hybrid DFT (HSE06) run on TaNb2Mo8 (#12), under biaxial strain of -1% in the (001) plane finished: volume = 15.9 Å³/atom